First-principles data

| Crystal | Symmetry | Functional | Result |
|---|---|---|---|
| V₂IrC | R3m, rhombohedral | DFT-r2SCAN | dNN(V–C) 1.99 Å; dNN(V–Ir) 2.66 Å |
| Y₄ZrSb₅ | I4/m, tetragonal | r²SCAN+rVV10 | dNN(Zr–Sb) 2.97 Å; dNN(Y–Sb) 3.05 Å |
| CaFe₅P₃ | Cmcm, orthorhombic | DFT-r2SCAN | dNN(Fe–P) 2.24 Å; closest Fe–Fe contact distance 2.38 Å; dNN(Ca–P) 2.95 Å |
| MnZrTaO₆ | P4₂nm, tetragonal | r²SCAN+U | dNN(Ta–O) 1.92 Å; dNN(Mn–O) 1.96 Å; dNN(Zr–O) 2.08 Å |
| Na4PbSi2Se6 | C2 | r²SCAN+rVV10 | dNN(Si–Se) 2.28 Å; dNN(Na–Se) 2.94 Å; dNN(Pb–Se) 3.07 Å |
| Ac2ZrP2N6 | R-3m | DFT-r2SCAN | dNN(P–N) 1.62 Å; dNN(Zr–N) 2.17 Å; dNN(Ac–N) 2.88 Å |
| Ti₄Ta₂In | C2/m, monoclinic | DFT-r2SCAN | dNN(Ti–Ta) 2.80 Å; closest Ti–Ti contact distance 2.82 Å; closest In–In contact distance 2.87 Å |
| RbMg2PuCl8 | P-1 | r²SCAN+rVV10 | dNN(Mg–Cl) 2.39 Å; dNN(Pu–Cl) 2.69 Å; dNN(Rb–Cl) 3.17 Å |